DFT results

clean (0001) surface of ruthenium, reaction AlCl3 → AlCl2* + Cl* at a full inhibitor layer of aniline (bound by aniline → C6H6N* + ½ H2; 1.9 per nm²), A = 1.57 nm² per cell by optB88-vdW//r²SCAN+rVV10 (remark: not checked against measurements; an unconfirmed saddle) -> transition-state energy (relative to the separated reactants) -2.30 eV, activation barrier (from the adsorbed state) 0.15 eV, shift of the transition-state energy by the inhibitor (inhibited less uninhibited surface, each at its best site) -0.10 eV
pristine C54-TiSi$_2$(001), reaction Ru(chd)(CO)3 → Ru(CO)3* + chd* (with further changes of bonds; Ru(chd)(CO)3 = tricarbonyl(1,3-cyclohexadiene)ruthenium), A = 1.57 nm² per cell by RPBE//r²SCAN+rVV10 (remark: r2SCAN+rVV10 missed its lab check on barriers; a lower path may exist; other bonds change too; the slab has a lower form) -> transition-state energy (relative to the separated reactants) -0.20 eV
amorphous HfO$_2$ with 6.7×10¹⁴ OH/cm², reaction [C4H9O3P]H* + Hf(OtBu)4 → [C4H9O3P]Hf(OtBu)3* + tBuOH (Hf(OtBu)4 = tetrakis(tert-butoxo)hafnium) at a full inhibitor layer of butylphosphonic acid (bound by BuPO3H2 + OH* → PC4H10O3* + H2O; 3.3 per nm²), less one molecule per cell,, A = 1.19 nm² per cell by optB88-vdW//r²SCAN+rVV10 (remark: not checked against measurements; one patch of a glass that a learned potential made) -> transition-state energy (relative to the separated reactants) -0.85 eV
bare Cu(111), reaction HfCp(NMe2)3 → Hf(C5H5)(NMe2)2* + NMe2* (HfCp(NMe2)3 = (cyclopentadienyl)tris(dimethylamido)hafnium) at a full inhibitor layer of 1-hexyne (bound by BuCCH → C6H9* + ½ H2; 6.1 per nm²), less one molecule per cell,, 1.48 nm² cell by rev-vdW-DF2//r²SCAN+rVV10 (remark: not checked against measurements; a surface atom is drawn up, over an unknown barrier; from a constrained structure, not a true saddle) -> transition-state energy (relative to the separated reactants) 3.90 eV, activation barrier (from the adsorbed state) 4.50 eV, shift of the transition-state energy by the inhibitor (inhibited less uninhibited surface, each at its best site) 4.09 eV
amorphous TiO2, reaction Ti-O + NH3 → Ti-NH2 + H-O of one molecule with one Ti-O bond, at one 1.92 Å bond picked for a low transition state, with the attacked Ti bonded to 5 O, and the leaving O to 3 Ti at angles of 105° and 114° to the bond by rev-vdW-DF2 on r²SCAN+rVV10 geometries (remark: barely checked against measurements; a learned potential made the glass; other bonds change too; probably about 0.2 eV too low, to judge by coupled cluster on molecules; the search is unsure in glasses with a metal; the attacked bond doesn't fully break) -> transition-state energy (relative to the free gas and the empty glass) 0.76 eV
amorphous Al$_2$O$_3$ with 7.2×10¹⁴ OH/cm², reaction O-H* + SiHCl3 → O-SiCl3* + H2, A = 1.11 nm² per cell by ωB97M-V//r²SCAN+rVV10 (remark: r2SCAN+rVV10 missed its lab check on barriers; a higher saddle may lie on the way; one patch of a glass that a learned potential made; other bonds change too; the slab has a lower form) -> transition-state energy (relative to the separated reactants) -0.19 eV
clean (110) surface of tungsten, reaction HfCp(NMe2)3 → Hf(C5H5)(NMe2)2* + NMe2* (HfCp(NMe2)3 = (cyclopentadienyl)tris(dimethylamido)hafnium) at a full inhibitor layer of butylamine (bound by BuNH2 → C4H10N* + ½ H2; 6.1 per nm²), A = 1.48 nm² per cell by r²SCAN+rVV10 (remark: not checked against measurements; a surface atom is drawn up, over an unknown barrier; from a constrained structure, not a true saddle) -> transition-state energy (relative to the separated reactants) 10.04 eV, activation barrier (from the adsorbed state) 10.66 eV, shift of the transition-state energy by the inhibitor (inhibited less uninhibited surface, each at its best site) 13.01 eV
amorphous SiO$_2$ with 4.1×10¹⁴ OH/cm², reaction O-H* + RuO4 → O-RuO3(OH)* at a full inhibitor layer of pivalic acid (bound by tBuCOOH + OH* → C5H9O2* + H2O; 2.8 per nm²), A = 1.45 nm² per cell by HSE06-D3(BJ)//r²SCAN+rVV10 (remark: not checked against measurements; one patch of a glass that a learned potential made; the slab has a lower form) -> transition-state energy (relative to the separated reactants) 1.14 eV, activation barrier (from the adsorbed state) 1.73 eV, shift of the transition-state energy by the inhibitor (inhibited less uninhibited surface, each at its best site) 0.33 eV
clean (110) surface of molybdenum, reaction MoCl5 → MoCl4* + Cl* at a full inhibitor layer of isopropanol (bound by iPrOH → C3H7O* + ½ H2; 3.9 per nm²), A = 1.54 nm² per cell by r²SCAN+rVV10 (remark: not checked against measurements; other bonds change too; the inhibitors move aside, over an unknown barrier) -> transition-state energy (relative to the separated reactants) -5.04 eV, reaction energy (from the separated reactants to the adsorbed products) -5.20 eV
bare TiN(100), reaction [C6H5N]H* + TiCl4 → [C6H5N]TiCl3* + HCl at a full inhibitor layer of aniline (bound by aniline → C6H6N* + ½ H2; 4.5 per nm²), less one molecule per cell,, 1.78 nm² cell by r²SCAN+rVV10 (remark: not checked against measurements; a lower path may exist; the top may be a constrained point on the way into the layer) -> transition-state energy (relative to the separated reactants) -0.15 eV
Cu$_2$O(100) with bridging OH at an areal density of 5.6/nm², standing in for copper's native oxide, reaction O-[C3H9Si]* + Ru(EtCp)2 → O-Ru(EtCp)* + [C3H9Si]EtCp (Ru(EtCp)2 = bis(ethylcyclopentadienyl)ruthenium) at a full inhibitor layer of (dimethylamino)trimethylsilane (bound by SiMe3(NMe2) + H* → SiC3H9* + C2H7N; 2.8 per nm²), less one molecule per cell,, A = 1.43 nm² per cell by rev-vdW-DF2//r²SCAN+rVV10 (remark: not checked against measurements; from a constrained structure, not a true saddle) -> transition-state energy (relative to the separated reactants) 4.42 eV, activation barrier (from the adsorbed state) 5.15 eV
clean (0001) surface of cobalt, reaction Ru(C6H6)(chd) → C12H13Ru* + H* (by C-H scission; Ru(C6H6)(chd) = (benzene)(1,3-cyclohexadiene)ruthenium), A = 0.84 nm² per cell by RPBE//r²SCAN+rVV10 (remark: r2SCAN+rVV10 missed its lab check on barriers; a higher saddle may lie on the way; crowded by its periodic images) -> transition-state energy (relative to the separated reactants) 1.77 eV
W native oxide, modeled as a-WO$_3$ with 4.1 OH/nm², reaction Mo(C6H6)2 → C12H11Mo* + H* (by C-H scission), A = 1.46 nm² per cell by optB88-vdW//r²SCAN+rVV10 (remark: r2SCAN+rVV10 missed its lab check on barriers; a higher saddle may lie on the way; a lower path may exist; a structure isn't fully relaxed; one patch of a glass that a learned potential made; the path was followed in a higher electronic state) -> transition-state energy (relative to the separated reactants) 0.10 eV
amorphous Si$_3$N$_4$, surface groups: 4.3 NH$_2$/nm² + 4.3 NH/nm², reaction Mo(CO)6 → Mo(CO)5* + CO at a full inhibitor layer of benzenethiol (bound by PhSH + NH2* → C6H5S* + NH3; 3.4 per nm²), less one molecule per cell,, A = 1.16 nm² per cell by r²SCAN+rVV10 (remark: not checked against measurements; an unconfirmed saddle; its edge-sharing tetrahedra may be unusually reactive; one patch of a glass that a learned potential made; the slab has a lower form) -> transition-state energy (relative to the separated reactants) 0.88 eV, activation barrier (from the adsorbed state) 1.37 eV, shift of the transition-state energy by the inhibitor (inhibited less uninhibited surface, each at its best site) 0.34 eV
B- and P-doped silica glass with B:P:Si = 3:2:14 (simulated as Si$_{28}$B$_6$P$_4$O$_{75}$), reaction Si-O + NH3 → Si-NH2 + H-O of one molecule with one Si-O bond, at one 1.63 Å bond in a linkage with Si–O–P angle 151°, chosen for a low saddle-point energy, nearest neighbours 4 O for the attacked Si and 1 P plus 1 Si for the leaving O by rev-vdW-DF2 on r²SCAN+rVV10 geometries (remark: barely checked against measurements; the glass is a bond-switching model; probably about 0.2 eV too low, to judge by coupled cluster on molecules) -> transition-state energy (relative to the free gas and the empty glass) 0.08 eV, activation barrier (from the molecule's lowest state beside the bond) 0.61 eV
hydrogenated amorphous silicon carbonitride (SiCN:H) with 21% H (modelled as Si46N32C26H28), reaction Si-N + H2O → Si-OH + H-N of one molecule with one Si-N bond, at one 1.79 Å bond picked for a low transition state and for a low product, with the attacked Si bonded to 1 H and 3 N, and the leaving N to 3 Si at angles of 89° and 120° to the bond by r²SCAN on r²SCAN+rVV10 geometries (remark: barely checked against measurements; the glass is a bond-switching model; this glass's gap and easiest reactions may be those of defects; probably about 0.2 eV too low, to judge by coupled cluster on molecules; the highest of 2 saddles) -> transition-state energy (relative to the free gas and the empty glass) 0.51 eV, activation barrier (from the molecule's lowest state beside the bond) 1.00 eV
amorphous Si2N2O, reaction Si-O + HBr → Si-Br + H-O of one molecule with one Si-O bond, lowest found in a search over such bonds by PBE0-D3(BJ) on r²SCAN+rVV10 geometries (remark: barely checked against measurements; a learned potential made the glass; probably about 0.2 eV too low, to judge by coupled cluster on molecules; the attacked bond doesn't fully break) -> transition-state energy (relative to the free gas and the empty glass) 0.36 eV
2×1-reconstructed Si(100) with both atoms of each dimer terminated by one H apiece, reaction [C4H9O3P]H* + MoO2Cl2 → [C4H9O3P]MoO2Cl* + HCl at a full inhibitor layer of butylphosphonic acid (bound by BuPO3H2 + H* → PC4H10O3* + H2; 5.1 per nm²), A = 1.18 nm² per cell by optB88-vdW//r²SCAN+rVV10 (remark: not checked against measurements; from a constrained structure, not a true saddle; the products lie above the transition state) -> transition-state energy (relative to the separated reactants) 0.90 eV
hydroxylated m-ZrO$_2$($\bar{1}$11) surface (4.5 bridging OH/nm²), reaction O-H* + SiMe3(NMe2) → O-SiMe3* + HNMe2 (SiMe3(NMe2) = (dimethylamino)trimethylsilane), A = 1.33 nm² per cell by r²SCAN+rVV10 (remark: this method missed its lab check on barriers) -> transition-state energy (relative to the separated reactants) -0.32 eV
fluorinated silica glass (SiOF) at 7 at.% F (simulated as Si$_{36}$F$_8$O$_{68}$), reaction Si-O + NH3 → Si-NH2 + H-O of one molecule with one Si-O bond, attack at Si 4-fold coordinated by O, leaving O 2-fold coordinated by Si with a 123° bond angle, one 1.63 Å bond chosen for low TS and product energies by r²SCAN on r²SCAN+rVV10 geometries (remark: barely checked against measurements; the glass is a bond-switching model; probably about 0.2 eV too low, to judge by coupled cluster on molecules) -> transition-state energy (relative to the free gas and the empty glass) 0.61 eV
Si$_{32}$C$_{16}$O$_{48}$H$_{32}$ model of organosilicate glass (SiCOH) in which one bridge in four is CH$_2$, reaction Si-O + HF → Si-F + H-O of one molecule with one Si-O bond, scissile bond of 1.63 Å chosen to give a low-energy transition structure, attacked Si center bearing 3 O and 1 C, departing O 2-fold coordinated by Si with a bond angle of 138° by PBE0-D3(BJ) on r²SCAN+rVV10 geometries (remark: barely checked against measurements; the glass is a bond-switching model; probably about 0.2 eV too low, to judge by coupled cluster on molecules; the highest of 2 saddles) -> transition-state energy (relative to the free gas and the empty glass) 0.53 eV, activation barrier (from the molecule's lowest state beside the bond) 0.97 eV